- CuSbTi in I4/mmm, (001) surface plane, 6.7 Å thick film: HSE calculated band gap 0.00 eV
- As2CoFe3La2N2 in Cm: GGA-PBEsol calculated band gap 0.00 eV
- CuHf5Rh4 in P4/mmm: HSE calculated band gap 0.00 eV
- C2SbSc4Te in P-6m2: r²SCAN calculated band gap 0.00 eV
- Fr2ThI6 in P-3m1, (0001) surface, 13.7 Å film: r²SCAN calculated band gap 3.54 eV
- Nb3Ta2Zr in P4/mmm, (110) surface plane, 7.0 Å thick film: HSE calculated band gap 0.00 eV
- TiB in Cmcm, (100) surface, 8.1 Å film: HSE calculated band gap 0.00 eV; vs measured: bulk TiB (Pnma): band gap = 0 eV (a metal, no gap)
- Rb2MoWCl12 in R-3m: HSE calculated band gap 0.65 eV
- Ni4Pd3Pt in I4/mmm: r2SCAN+rVV10 calculated band gap 0.00 eV
- BiTe3Y4 in I4/mmm, (100) surface plane, 15.3 Å thick film: HSE calculated band gap 0.00 eV
- FePdPt4, (101)-oriented slab, thickness ≈ 11 Å, Ni substituted for the outermost Pt: r²SCAN calculated band gap 0.00 eV
- Fe2Ni5Pt2 in C2/m, (001) surface plane, 6.2 Å thick film: PBEsol+DMFT calculated band gap 0.00 eV